formula	method	remark	electron injection barrier [eV]	hole injection barrier [eV]
HfIr3(110) (Pm-3m)/AlGaAs2(100) (P-4m2) [zincblende (110)] stack	r2SCAN+rVV10 with HSE06 band edges	this method failed a lab check: a barrier's change between two metals on one substrate	0.85	0.90
Im-3m Ra(111) on Pmn21 Ag3PS4(010)	r2SCAN+rVV10 with HSE06 band edges	this method failed a lab check: a barrier's change between two metals on one substrate	0.44	1.85